DFT results

At the transition-state theory on rev-vdW-DF2//r2SCAN+rVV10 level, the reaction O-Cu(acac)* + N2H4 → O-Cu(NHNH2)* + Hacac (co-reactant's ligand exchange; following O-H* + Cu(acac)2 → O-Cu(acac)* + Hacac; the grafted Cu is bonded to one O of the surface) on low-cristobalite SiO2(101) with 4.9 single silanol groups per square nanometre (1.63 nm² supercell) (remark: r2SCAN+rVV10 missed its lab check on barriers; the products lie above the transition state) shows a log10 of the rate in s⁻¹ per unoccupied site for gas-phase reactant at 1 Torr crossing the barrier at 300 °C of 1.7, a log10 of the rate in s⁻¹ per unoccupied site for gas-phase reactant at 1 Torr crossing the barrier at 400 °C of 1.7, a lg(k/s⁻¹), adsorbed state → TS, at 100 °C of -1.9, a lg(k/s⁻¹), adsorbed state → TS, at 200 °C of 1.3, a lg(k/s⁻¹), adsorbed state → TS, at 300 °C of 3.3 and a lg(k/s⁻¹), adsorbed state → TS, at 400 °C of 4.8.